Computed values

At the DFT (r2SCAN) level, hexagonal ZrTiSnC (P63mc) shows a mean imaginary part of the interband dielectric function from 800 to 2500 nm of 25.
At the r2SCAN+rVV10 level, tetragonal Cu3SbTe4 (I-42m) shows a mean imaginary part of the interband dielectric function from 800 to 2500 nm of 12.
At the DFT (r2SCAN) level, orthorhombic NdRh3Si2 (Imma) shows a mean imaginary part of the interband dielectric function from 800 to 2500 nm of 33.
According to DFT (r2SCAN), monoclinic Zr2Ga2Al (C2/m) has a mean imaginary part of the interband dielectric function from 800 to 2500 nm of 29.
According to DFT (r2SCAN), tetragonal TaGe2 (tantalum digermanide) (I4/mmm) has a mean imaginary part of the interband dielectric function from 800 to 2500 nm of 21.
At the DFT (r2SCAN) level, hexagonal La3Rh2PdSn3 (P-62m) shows a mean imaginary part of the interband dielectric function from 800 to 2500 nm of 21.
At the DFT (r2SCAN) level, hexagonal TiNbAlC (P63mc) shows a mean imaginary part of the interband dielectric function from 800 to 2500 nm of 28.
At the DFT (r2SCAN) level, orthorhombic V5W6Mo (Immm) shows a mean imaginary part of the interband dielectric function from 800 to 2500 nm of 32.
At the DFT (r2SCAN) level, tetragonal Fe4Ga (I4/m) shows a mean imaginary part of the interband dielectric function from 800 to 2500 nm of 25.
According to DFT (r2SCAN), trigonal Nb3VC2As2 (P3m1) has a mean imaginary part of the interband dielectric function from 800 to 2500 nm of 36.
According to DFT (r2SCAN), Sc3HfIr2 (Pmc21) has a mean imaginary part of the interband dielectric function from 800 to 2500 nm of 33.
At the DFT (r2SCAN) level, hexagonal Y3Rh2IrSn3 (P-62m) shows a mean imaginary part of the interband dielectric function from 800 to 2500 nm of 21.
According to DFT (r2SCAN), orthorhombic La2CoRu2 (Immm) has a mean imaginary part of the interband dielectric function from 800 to 2500 nm of 37.
According to DFT (r2SCAN), orthorhombic Hf4ZnN2 (Cmcm) has a mean imaginary part of the interband dielectric function from 800 to 2500 nm of 24.
According to DFT (r2SCAN), tetragonal Ta4AlP (P4/mcc) has a mean imaginary part of the interband dielectric function from 800 to 2500 nm of 39.
At the DFT (r2SCAN) level, YCuP2 (P4/nmm) shows a mean imaginary part of the interband dielectric function from 800 to 2500 nm of 15.
According to DFT (r2SCAN), tetragonal ZrPt7Ge2 (I4/mmm) has a mean imaginary part of the interband dielectric function from 800 to 2500 nm of 23.
At the DFT (r2SCAN) level, orthorhombic RhAu5Zn6 (Immm) shows a mean imaginary part of the interband dielectric function from 800 to 2500 nm of 40.
At the DFT (r2SCAN) level, orthorhombic Mg5NiAu6 (Immm) shows a mean imaginary part of the interband dielectric function from 800 to 2500 nm of 42.
According to DFT (r2SCAN), monoclinic VMo4Al (C2/m) has a mean imaginary part of the interband dielectric function from 800 to 2500 nm of 53.
At the r2SCAN+rVV10 level, tetragonal Sr2MgAu3Sb4 (P-4m2) shows a mean imaginary part of the interband dielectric function from 800 to 2500 nm of 9.1.
According to DFT (r2SCAN), monoclinic ScZrGe2 (P2/c) has a mean imaginary part of the interband dielectric function from 800 to 2500 nm of 31.
According to DFT (r2SCAN), hexagonal TiVGaC (P-6m2) has a mean imaginary part of the interband dielectric function from 800 to 2500 nm of 33.
According to DFT (r2SCAN), monoclinic Au5Ga (P21/m) has a mean imaginary part of the interband dielectric function from 800 to 2500 nm of 55.
According to DFT (r2SCAN), tetragonal Pd5PbP (P4/mmm) has a mean imaginary part of the interband dielectric function from 800 to 2500 nm of 30.
According to DFT (r2SCAN), monoclinic RhIr2Pt2 (C2/m) has a mean imaginary part of the interband dielectric function from 800 to 2500 nm of 95.
At the DFT (r2SCAN) level, MgRhGa2 (P21/c) shows a mean imaginary part of the interband dielectric function from 800 to 2500 nm of 34.
According to DFT (r2SCAN), Sc3Pd12In (P4/mmm) has a mean imaginary part of the interband dielectric function from 800 to 2500 nm of 21.
According to DFT (r2SCAN), monoclinic Sc3Zn7Ga4 (C2/m) has a mean imaginary part of the interband dielectric function from 800 to 2500 nm of 41.
At the DFT (r2SCAN) level, hexagonal Zr3RhIr2Zn3 (P-62m) shows a mean imaginary part of the interband dielectric function from 800 to 2500 nm of 39.
According to DFT (r2SCAN), rhombohedral Ba3Pd7Sn2 (R-3m) has a mean imaginary part of the interband dielectric function from 800 to 2500 nm of 28.
According to DFT (r2SCAN), orthorhombic Sc2AuZn (Pmmn) has a mean imaginary part of the interband dielectric function from 800 to 2500 nm of 35.